rSCAN gives MgTiO3 (space group C2/m, No. 12) (under biaxial strain of +2% in the (001) plane) an electron effective mass m* of 4.92 m_0.
PET-MAD-S 1.6+D3(BJ) (machine-learned potential) predicts that Cd3Hg2S3Se2 (space group R3m) has a C44 of 11.56 GPa, a Poisson's ratio (Voigt–Reuss–Hill average) of 0.392, a longitudinal wave speed cL in a polycrystal of 3.438 km/s, a shear sound speed (polycrystalline) of 1.451 km/s and a Debye temperature (elastic) of 163.6 K.
DFT (PBE) predicts that Nb3Co20C6 (space group Fm-3m) has a computed Eg sampled on the k-grid (possibly larger than the full-zone gap, set to 0 when less than 0.1 eV) of 0.00 eV.
DFT (PBE) gives Ti3Nb2VN6 (space group Amm2) a density of states N(E) averaged over approximately EF ± 0.4 eV of 0.472 states/eV per atom.